{"compound": "α-cristobalite SiO2(101) with a single-silanol density of 4.9 nm⁻²", "system": "reaction Ta-O-H* + ZnEt2 → Ta-O-ZnEt* + C2H6 (next cycle's ligand exchange; following O-H* + TaCl5 → O-TaCl4* + HCl and then O-TaCl4* + H2O → O-TaCl3(OH)* + HCl and then O-TaCl3(OH)* + H2O → O-TaCl2(OH)2* + HCl and then O-TaCl2(OH)2* + H2O → O-TaCl(OH)3* + HCl and then O-TaCl(OH)3* + H2O → O-Ta(OH)4* + HCl; the grafted Ta is bonded to one O and one OH of the surface), computational cell spanning 1.63 nm^2", "method": "transition-state theory on r2SCAN+rVV10", "remark": "this method missed its lab check on barriers", "common logarithm of the reaction rate in s⁻¹ per open site under 1 Torr of reactant gas at 400 °C": 4.2, "lg(k/s⁻¹) for passage over the barrier from the adsorbed state at 100 °C": 10.2, "lg(k/s⁻¹) for passage over the barrier from the adsorbed state at 200 °C": 10.6, "lg(k/s⁻¹) for passage over the barrier from the adsorbed state at 300 °C": 10.9, "lg(k/s⁻¹) for passage over the barrier from the adsorbed state at 400 °C": 11.1}
{"compound": "bare α-Al2O3(1-102)", "system": "etch step CHF3(g) → CHF2 (on 1 Al and 1 O) + F (on 1 Al) (CHF3 breaking its C-F bond), 1.22 nm² cell", "method": "transition-state theory on rev-vdW-DF2//r2SCAN+rVV10", "remark": "not checked against measurements", "log10 of the elementary-step rate per free surface site in s⁻¹ from the gas at p = 1 Torr and T = 25 °C": -10.6, "log10 of the elementary-step rate per free surface site in s⁻¹ from the gas at p = 1 Torr and T = 250 °C": -5.6, "log10 of the elementary-step rate per free surface site in s⁻¹ from the gas at p = 1 Torr and T = 600 °C": -2.7, "log10 of the rate constant in s⁻¹ for passage from the adsorbed state through the TS at 25 °C": -8.5, "log10 of the rate constant in s⁻¹ for passage from the adsorbed state through the TS at 250 °C": 0.6, "log10 of the rate constant in s⁻¹ for passage from the adsorbed state through the TS at 600 °C": 5.5}
{"compound": "bare Si(111)-(2×2) surface with adatoms", "system": "reaction PCl3(g) → PCl2* + Cl* (dissociative adsorption; PCl2 goes to the Si adatom and Cl to the Si rest atom) at an adatom and the nearest rest atom (bare Si and bare Si), 1.54 nm² simulation cell", "method": "transition-state theory on RPBE//r2SCAN+rVV10", "remark": "r2SCAN+rVV10 missed its lab check on barriers", "common logarithm of the barrier-crossing frequency per free site, in s⁻¹, from the gas at 1 Torr and 400 °C": -1.8, "common logarithm of the barrier-crossing frequency per free site, in s⁻¹, from the gas at 1 Torr and 600 °C": -1.1, "common logarithm of the barrier-crossing frequency per free site, in s⁻¹, from the gas at 1 Torr and 800 °C": -0.6, "common logarithm of the barrier-crossing frequency per free site, in s⁻¹, from the gas at 1 Torr and 1000 °C": -0.2}
{"compound": "β-Si3N4(0001) slab with 6.0 OH and 6.0 NH surface sites per nm²", "system": "reaction O-H* + AlMe3 → O-AlMe2* + CH4 (first ligand exchange), computational cell spanning 1.50 nm^2", "method": "transition-state theory on HSE06-D3(BJ)//r2SCAN+rVV10", "remark": "r2SCAN+rVV10 missed its lab check on barriers", "common logarithm of the reaction rate in s⁻¹ per open site under 1 Torr of reactant gas at 300 °C": 4.7, "common logarithm of the reaction rate in s⁻¹ per open site under 1 Torr of reactant gas at 400 °C": 4.0, "lg(k/s⁻¹) for passage over the barrier from the adsorbed state at 100 °C": 4.7, "lg(k/s⁻¹) for passage over the barrier from the adsorbed state at 200 °C": 6.4, "lg(k/s⁻¹) for passage over the barrier from the adsorbed state at 300 °C": 7.5, "lg(k/s⁻¹) for passage over the barrier from the adsorbed state at 400 °C": 8.3}
{"compound": "bare Ge(100) surface with buckled (asymmetric) dimers ordered p(2×2)", "system": "reaction N2H4 → NHNH2* + H* (dissociative adsorption), 1.28 nm² simulation cell", "method": "transition-state theory on HSE06-D3(BJ)//r2SCAN+rVV10", "remark": "r2SCAN+rVV10 missed its lab check on barriers", "common logarithm of the barrier-crossing frequency per free site, in s⁻¹, from the gas at 1 Torr and 400 °C": 1.8, "common logarithm of the rate constant in s⁻¹ for the adsorbed reactant to cross the barrier at 100 °C": -3.9, "common logarithm of the rate constant in s⁻¹ for the adsorbed reactant to cross the barrier at 200 °C": -0.5, "common logarithm of the rate constant in s⁻¹ for the adsorbed reactant to cross the barrier at 300 °C": 1.7, "common logarithm of the rate constant in s⁻¹ for the adsorbed reactant to cross the barrier at 400 °C": 3.3}
{"compound": "F-covered Si0.5Ge0.5(100) surface (2×1, 1 F on each dimer atom)", "system": "etch step (*Ge)(*Si)(*SiF)GeF + HF(g) → (*Ge)(*SiF)GeF2 + *SiH (HF breaking the Ge-Si back bond), initial Ge coordination: F 1.75, Si 2.40, Si 2.47, Ge 2.44 Å, 2.40 Å bond broken, cell area 1.22 nm²", "method": "transition-state theory on r2SCAN+rVV10", "remark": "this method missed its lab check on barriers; one random arrangement of the alloy", "log10 of the elementary-step rate per free surface site in s⁻¹ from the gas at p = 1 Torr and T = 25 °C": -16.8, "log10 of the elementary-step rate per free surface site in s⁻¹ from the gas at p = 1 Torr and T = 250 °C": -8.4, "log10 of the elementary-step rate per free surface site in s⁻¹ from the gas at p = 1 Torr and T = 600 °C": -3.8, "log10 of the rate constant in s⁻¹ for passage from the adsorbed state through the TS at 25 °C": -16.3, "log10 of the rate constant in s⁻¹ for passage from the adsorbed state through the TS at 250 °C": -3.9, "log10 of the rate constant in s⁻¹ for passage from the adsorbed state through the TS at 600 °C": 2.7}